Calculated properties

PBEsol gives a neutral nitrogen vacancy (V$_{\mathrm{N}}$) (next to 1 Hf and 5 Ti) in monoclinic NbTi$_{4}$HfN$_{6}$ (Pm, no. 6) (24-atom cell) an electronic density of states near the Fermi level (within about 0.4 eV) of 0.397 states/eV per atom.
PBEsol gives Fe3CoPt2Ni2 (Pmmm) an electronic density of states near the Fermi level (within about 0.4 eV) of 0.897 states/eV per atom, a near-E$_{F}$ spin polarization of -31.99 % and a maximum site-projected spin moment of 2.851 Bohr magnetons.